[DFT-PBEsol] Pt4Cu5Al (P-1), (100) surface, 8.4 Å film: WF = 4.98 eV
[DFT-r2SCAN] tetragonal TaNb₂Mo₃ (No. 123), (101)-oriented surface, film 9.1 angstroms in thickness: WF = 3.71 eV
[DFT-HSE06] monoclinic Y₃Ge₂Si₂ (No. 12), (001)-oriented surface, film 20.0 angstroms in thickness: WF = 2.92 eV
[DFT-r2SCAN] orthorhombic NbNi₂ (No. 63), (110)-oriented surface, film 7.7 angstroms in thickness: WF = 3.64 eV
[r2SCAN+D3(BJ)] rhombohedral LaY₄Se₅ (No. 166), (112̄0)-oriented surface, film 4.0 angstroms in thickness: WF = 2.89 eV
[optB88-vdW] PdSe, thin (112̄0)-oriented layer, ca. 11 Å thick: WF = 5.42 eV
[r2SCAN+SOC] Pd6SnSb2 (P-62m), (10-10) surface, 6.4 Å film: WF = 4.52 eV
[DFT-HSE06] tetragonal CaMg₅La₂ (No. 139), (100)-oriented surface, film 12.4 angstroms in thickness: WF = 3.07 eV
[r2SCAN+SOC] tetragonal La₅CS₄ (No. 87), (110)-oriented surface, film 12.9 angstroms in thickness: WF = 2.23 eV
[DFT-r2SCAN] rhombohedral WPt₅ (No. 155), (101̄0)-oriented surface, film 8.3 angstroms in thickness: WF = 5.15 eV
[DFT-PBEsol] tetragonal Ag₇Cu₃ (No. 123), (110)-oriented surface, film 6.0 angstroms in thickness: WF = 4.55 eV
[DFT-r2SCAN] orthorhombic Pt₄CuAl₃ (No. 69), (100)-oriented surface, film 5.9 angstroms in thickness: WF = 4.81 eV
[DFT (LDA)] tetragonal CaNiSiGe₂ (No. 107), (100)-oriented surface, film 4.2 angstroms in thickness: WF = 4.24 eV
[DFT-HSE06] tetragonal HfTiMoCu (No. 99), (110)-oriented surface, film 6.9 angstroms in thickness: WF = 4.31 eV
[optPBE-vdW] tetragonal SrCu₂As₂ (No. 129), (100)-oriented surface, film 4.2 angstroms in thickness: WF = 3.96 eV
[DFT-HSE06] Sc₃IrGa₂Al₃, thin (101̄0)-oriented layer, about 12 Å thick, orientation given in the ordered crystal's axes, with silicon in place of the outermost gallium: WF = 3.29 eV
[DFT-r2SCAN] monoclinic Pd₅Au₂Zn₂ (No. 12), (100)-oriented surface, film 11.2 angstroms in thickness: WF = 4.76 eV
[HISS] rhombohedral Pt₇Ag₆ (No. 166), (101̄1)-oriented surface, film 4.5 angstroms in thickness: WF = 4.77 eV
[HSEsol] Co₂Ni, thin (001)-oriented layer, parent-cubic {100} orientation, thickness of about 10 Å, with replacement of the outermost cobalt by ruthenium (remark: doubtful): WF = 4.73 eV
[HISS] UPt3 (P63/mmc), (0001) surface, 5.0 Å film (remark: doubtful): WF = 4.69 eV
[HSE12s] trigonal HfZrCSb (No. 164), (112̄0)-oriented surface, film 5.1 angstroms in thickness: WF = 3.90 eV
[optPBE-vdW] orthorhombic Pd₄Au (No. 71), (001)-oriented surface, film 13.9 angstroms in thickness: WF = 5.17 eV
[DFT-r2SCAN] monoclinic V₂Ti₂O₇ (No. 12), (010)-oriented surface, film 8.6 angstroms in thickness: WF = 4.75 eV
[DFT-HSE06] hexagonal Nb₂IrAl₃ (No. 194), (101̄0)-oriented surface, film 4.5 angstroms in thickness: WF = 3.71 eV
[r2SCAN+D3(BJ)-ATM+SOC] SrMg2SnSi (I4mm), (100) surface, 4.6 Å film: WF = 3.12 eV
[BEEF-vdW] orthorhombic Rb₂PtTe₂ (No. 71), (100)-oriented surface, film 8.0 angstroms in thickness: WF = 3.55 eV
[DFT-HSE06] monoclinic Ni₃In₄ (No. 12), (001)-oriented surface, film 9.8 angstroms in thickness: WF = 4.20 eV
[DFT-r2SCAN] Ta5W4Al (P4/mmm), (110) surface, 4.6 Å film: WF = 4.76 eV
[DFT-HSE06] SrAg2SbAs (P4/nmm), (100) surface, 11.5 Å film: WF = 4.28 eV
[r2SCAN+D3(BJ)-ATM] hexagonal Mg₃YZn₃ (No. 176), (0001)-oriented surface, film 11.4 angstroms in thickness: WF = 3.82 eV
[DFT-PBEsol] tetragonal CaCo₄In₆ (No. 121), (001)-oriented surface, film 9.5 angstroms in thickness: WF = 4.29 eV
[BEEF-vdW] tetragonal MgPd₅Zn₂ (No. 139), (100)-oriented surface, film 8.2 angstroms in thickness: WF = 4.65 eV